ordered Sc0.5In0.5N (Cm), uniaxial [010] strain of -0.75% | PET-MAD-S 1.6+D3(BJ) (machine-learned potential) | strain energy per atom: 0.760 meV/atom | σ_uniaxial (tensile > 0): -2.696 GPa
Zr5Te2Se2 (C2/m), (100) biaxial strain, ε = +1% | DFT (LDA) | DOS within ~0.2 eV of E_F: 0.587 states/eV per atom | strain energy per atom: 1.614 meV/atom | ⟨σ_∥⟩ (tension positive): 1.196 GPa
Sr4Mn6O18I (I23) | DFT (r2SCAN) | highest spin magnetic moment among all atomic sites: 2.830 Bohr magnetons
copper zinc lead sulfide (Cu2ZnPbS4) (Pmn21) | PET-OMAD-S (machine-learned potential) | θ_D^el: 249.0 K
ordered Sc0.75Ga0.25N (C2/m) | PET-OMAD-S+D3(BJ) (machine-learned potential) | cell volume per atom: 10 Å³/atom
calcium nickel tin oxide (CaNiSnO4) (Pnma) | PBE+U | cell volume per atom: 13 Å³/atom
HfWS3Se (P3m1) | LDA (VWN) | electronic DOS g(E_F): 0.256 states/eV per atom
hafnium vanadium niobium nitride (HfV2Nb2N5) (I4mm) | SevenNet-l3i5 (machine-learned potential) | bulk modulus K: 287 GPa